Computed values

crystal, system, theory, remark, "E_seg (best site, relative to the matching site in bulk RuAl, negative if bound) [eV]"
interstitial B at the Σ5 (310)[001] symmetric tilt grain boundary in CsCl-type RuAl, 1.18 solute atoms per nm², DFT-r2SCAN, not checked against measurements, -1.36